Simulation summary

We ran rev-vdW-DF2 on H2 adsorbed on Al-terminated NiAl(100) (remark: this method missed its lab check) and found that its energy of adsorption (negative = exothermic) is -0.04 eV. When TaI5 adsorbed on Si-terminated TaSi2(10-12) precovered with 13.8 H per nm² (1.53 nm² cell) is calculated with r²SCAN+rVV10//rev-vdW-DF2 (remark: the same calculation in rev-vdW-DF2 missed its lab check on clean surfaces), the energy of adsorption (negative = exothermic) is -1.34 eV. When adsorbed HCHO on Ru(0001) bearing 1.3 preadsorbed 2,4-dimethylpentadienyl (dmpd) groups per nm² (1.59 nm² cell, dmpd: 2,4-dimethylpentadienyl) is calculated with r²SCAN+rVV10//rev-vdW-DF2 (remark: the same calculation in rev-vdW-DF2 missed its lab check on clean surfaces), the energy of adsorption (negative = exothermic) is -1.68 eV. We ran rev-vdW-DF2 on N2O adsorbed on Mo(110) precovered with 1.7 C6H6 per nm² (1.75 nm² cell) (remark: this method missed its lab check on clean surfaces; an adsorbed state may be short-lived; it may split as it lands) and found that its energy of adsorption (negative = exothermic) is -3.01 eV. We ran optB88-vdW//rev-vdW-DF2 on RuO4 adsorbed on Ru/Si-terminated CsCl-type RuSi(110) precovered with 4.1 I per nm² (0.97 nm² cell) (remark: the same calculation in rev-vdW-DF2 missed its lab check on clean surfaces; the surface itself rearranges; the layer rearranges into a higher form than its reference, and a lower one may exist) and found that its energy of adsorption (negative = exothermic) is -4.15 eV and its coverage-induced change in adsorption energy from the clean surface (positive if weaker) is 1.10 eV. When Si2H6_ad on the Si-terminated (112) facet of tetragonal WSi2 in the presence of 9.6 preadsorbed silicon atoms per nm² (1.24 nm² cell) is calculated with RPBE//rev-vdW-DF2 (remark: the same calculation in rev-vdW-DF2 missed its lab check on clean surfaces; the surface itself rearranges), the energy of adsorption (negative = exothermic) is 0.31 eV and the coverage-induced change in adsorption energy from the clean surface (positive if weaker) is 0.11 eV. We ran RPBE-D3//r²SCAN+rVV10 on adsorbed ZrCl4 on a bare β-Si3N4 (10-10) surface (coverage 0.76 per nm², intact) (remark: not checked against measurements; the gap nearly closes, so it's sensitive to the cell and method; at best metastable, as a reacted form is lower in r2SCAN+rVV10) and found that its adsorption energy, defined as E(adsorbate/surface) − E(surface) − E(free adsorbate) is -0.77 eV. When adsorbed cyclo[CH2CHCHCH2CHCHCHCH] on θ-phase CuAl2(101) with Al/Cu termination is calculated with r²SCAN+rVV10//rev-vdW-DF2 (remark: the same calculation in rev-vdW-DF2 missed its lab check; the surface itself rearranges), the energy of adsorption (negative = exothermic) is -1.30 eV and the formation energy relative to CH4(g) and H2(g) is 9.33 eV. We ran RPBE//rev-vdW-DF2 on adsorbed CH3CHCH2 on Al/Ru-terminated RuAl(110) (remark: the same calculation in rev-vdW-DF2 missed its lab check) and found that its energy of adsorption (negative = exothermic) is -0.47 eV and its formation energy relative to CH4(g) and H2(g) is 2.57 eV. When SiMe3(NMe2) adsorbed on α-quartz SiO2(10-10) with 7.6 vicinal silanols per nm² (coverage 0.76 per nm², intact) is calculated with ωB97M-V//r²SCAN+rVV10 (remark: the same calculation in r2SCAN+rVV10 missed its lab check; at best metastable, as a reacted form is lower in r2SCAN+rVV10), the adsorption energy, defined as E(adsorbate/surface) − E(surface) − E(free adsorbate) is -0.87 eV. When SiMe2(NMe2)2 adsorbed on hydroxylated bixbyite In2O3(111), with 3.4 bridging OH per nm² (coverage 0.56 per nm², intact) is calculated with ωB97M-V//r²SCAN+rVV10 (remark: not checked against measurements), the adsorption energy, defined as E(adsorbate/surface) − E(surface) − E(free adsorbate) is -1.09 eV. We ran RPBE-D3//r²SCAN+rVV10 on GeH4 adsorbed on bare GaN(10-10) (coverage 1.01 per nm², intact) (remark: not checked against measurements; at best metastable, as a reacted form is lower in r2SCAN+rVV10) and found that its adsorption energy, defined as E(adsorbate/surface) − E(surface) − E(free adsorbate) is -0.43 eV. We ran RPBE//rev-vdW-DF2 on HCOOH adsorbed on the MeCp-precovered Ir(111) surface (1.9 MeCp/nm²) (1.61 nm² cell) (remark: the same calculation in rev-vdW-DF2 missed its lab check on clean surfaces) and found that its energy of adsorption (negative = exothermic) is 0.29 eV. When NH2 on α-Al2O3(0001) after chlorination, with terminal Cl at 5.1/nm² and bridging OH at 5.1/nm² (coverage 0.73 per nm², intact) is calculated with r²SCAN+rVV10 (remark: not checked against measurements; at best metastable, as a reacted form is lower in r2SCAN+rVV10), the adsorption energy, defined as E(adsorbate/surface) − E(surface) − E(free adsorbate) is -1.30 eV. We ran RPBE//rev-vdW-DF2 on Rh(MeCp)(chd) adsorbed on Rh(111) precovered with 10.2 H per nm² (1.57 nm² cell, chd: 1,3-cyclohexadiene) (remark: the same calculation in rev-vdW-DF2 missed its lab check on clean surfaces) and found that its energy of adsorption (negative = exothermic) is 0.53 eV and its coverage-induced change in adsorption energy from the clean surface (positive if weaker) is 0.02 eV. We ran r²SCAN+rVV10 on RuCp2 adsorbed on bare NiSi(010), in the setting Pnma, whose b is the shortest axis (coverage 0.89 per nm², intact) (remark: not checked against measurements; partly dissociated, with a bond stretched by over 18%; the thin slab distorts; the surface is metastable, as it has a lower form) and found that its adsorption energy, defined as E(adsorbate/surface) − E(surface) − E(free adsorbate) is -2.29 eV. When Ti(OiPr)4 adsorbed on fluorinated rutile TiO2(110), with 5.2 terminal F and 5.2 bridging F per nm² (coverage 0.65 per nm², intact) is calculated with RPBE-D3//r²SCAN+rVV10 (remark: not checked against measurements; partly dissociated, with a bond stretched by over 18%; depends on the slab's thickness; the surface is metastable, as it has a lower form; at best metastable, as a reacted form is lower in r2SCAN+rVV10), the adsorption energy, defined as E(adsorbate/surface) − E(surface) − E(free adsorbate) is -0.71 eV. When Co(iPr-amd)2 adsorbed on Co/Si-terminated CoSi(100) precovered with 5.1 Cl per nm² (1.56 nm² cell, iPr-amd: N,N'-diisopropylacetamidinate) is calculated with rev-vdW-DF2 (remark: this method missed its lab check on clean surfaces; includes a transfer of charge that depends on the cell, and is probably overstated), the energy of adsorption (negative = exothermic) is -1.72 eV. When SiH3N(CH3)2 adsorbed on Si-terminated CoSi2(111) precovered with 9.0 Cl per nm² (1.12 nm² cell) is calculated with optB88-vdW//rev-vdW-DF2 (remark: the same calculation in rev-vdW-DF2 missed its lab check on clean surfaces; the surface itself rearranges; may include a further rebuilding of the surface), the energy of adsorption (negative = exothermic) is -0.55 eV. When adsorbed CH3C(CH2)NH2 on the Al/Cu-terminated (001) facet of the η2 phase of CuAl (lattice parameters a > c > b) is calculated with rev-vdW-DF2 (remark: this method missed its lab check), the energy of adsorption (negative = exothermic) is -1.98 eV and the E_f [CH4(g)/NH3(g)/H2(g) reference] is 1.26 eV. When ScI3 adsorbed on the mixed aluminum/scandium-terminated (111) face of Al3Sc already covered with 5.2 C2H5 species per square nanometer (1.16 nm² cell) is calculated with r²SCAN+rVV10//rev-vdW-DF2 (remark: the same calculation in rev-vdW-DF2 missed its lab check on clean surfaces), the energy of adsorption (negative = exothermic) is -1.48 eV. When SiH3(NMe2) adsorbed on fluorinated wurtzite ZnO(0001), with 5.6 bridging F per nm² (coverage 0.92 per nm², intact) is calculated with r²SCAN+rVV10 (remark: not checked against measurements; the slab has an unscreened polarization field; a bond of the surface opens), the adsorption energy, defined as E(adsorbate/surface) − E(surface) − E(free adsorbate) is -1.76 eV. We ran RPBE-D3//r²SCAN+rVV10 on SiMe3(NMe2) adsorbed on AlN(10-10), with one OH on each top Al and one H on each top N (coverage 1.08 per nm², intact) (remark: not checked against measurements; the surface is metastable, as it has a lower form) and found that its adsorption energy, defined as E(adsorbate/surface) − E(surface) − E(free adsorbate) is -0.72 eV. When SiH3N(C(CH3)(NCH(CH3)2))(CH(CH3)2) bound to the (111) facet of Cu is calculated with r²SCAN+rVV10//rev-vdW-DF2 (remark: the same calculation in rev-vdW-DF2 missed its lab check; a lower, chelated state may have been missed), the energy of adsorption (negative = exothermic) is -1.52 eV and the ΔEf [CH4(g)/NH3(g)/SiH4(g)/H2(g) reference] is 5.87 eV. When HCOOH adsorbed at aminated monoclinic HfO2(001) (bridging NH2: 3.8 nm⁻², bridging OH: 3.8 nm⁻²) (coverage 0.95 per nm², intact) is calculated with ωB97M-V//r²SCAN+rVV10 (remark: not checked against measurements; the surface is metastable, as it has a lower form; at best metastable, as a reacted form is lower in r2SCAN+rVV10), the adsorption energy, defined as E(adsorbate/surface) − E(surface) − E(free adsorbate) is -0.94 eV. When the SiH3N(CH3)2 adsorbate on the silicon-terminated (111) face of C54-structured TiSi2 already covered by 8.8 additional silicon atoms per square nanometer (1.36 nm² cell) is calculated with r²SCAN+rVV10//rev-vdW-DF2 (remark: the same calculation in rev-vdW-DF2 missed its lab check on clean surfaces), the energy of adsorption (negative = exothermic) is -0.98 eV. When HCOOH on Si(111) terminated by one Cl atom per surface Si atom (coverage 0.87 per nm², intact) is calculated with RPBE-D3//r²SCAN+rVV10 (remark: not checked against measurements), the adsorption energy, defined as E(adsorbate/surface) − E(surface) − E(free adsorbate) is -0.19 eV. When GaMe3 adsorbed on bare monoclinic ZrO2(001) (coverage 0.93 per nm², intact) is calculated with HSE06-D3//r²SCAN+rVV10 (remark: not checked against measurements; the surface is metastable, as it has a lower form), the adsorption energy, defined as E(adsorbate/surface) − E(surface) − E(free adsorbate) is -1.72 eV. When AlF adspecies on the Al termination of Ni2Al3(10-11) is calculated with r²SCAN+rVV10//rev-vdW-DF2 (remark: the same calculation in rev-vdW-DF2 missed its lab check), the energy of adsorption (negative = exothermic) is -2.42 eV and the energy of formation from Al(s), HF(g) and H2(g) is -1.96 eV. When BF3 on unpassivated hexagonal La2O3(0001) (coverage 0.83 per nm², intact) is calculated with ωB97M-V//r²SCAN+rVV10 (remark: not checked against measurements), the adsorption energy, defined as E(adsorbate/surface) − E(surface) − E(free adsorbate) is -2.64 eV. We ran RPBE//rev-vdW-DF2 on AlH3(N(CH3)3) adsorbed on Al/Rh-terminated RhAl(110) precovered with 3.0 PF3 per nm² (1.01 nm² cell) (remark: the same calculation in rev-vdW-DF2 missed its lab check on clean surfaces) and found that its energy of adsorption (negative = exothermic) is -1.72 eV. We ran r²SCAN+rVV10//rev-vdW-DF2 on SiH3CH3_ad on the Si-terminated (112) facet of tetragonal MoSi2 in the presence of 16.9 preadsorbed silicon atoms per nm² (1.24 nm² cell) (remark: the same calculation in rev-vdW-DF2 missed its lab check on clean surfaces; the surface itself rearranges; the layer rearranges into a lower form than its reference; the layer has a lower arrangement that the search missed) and found that its energy of adsorption (negative = exothermic) is -0.37 eV and its coverage-induced change in adsorption energy from the clean surface (positive if weaker) is -0.06 eV.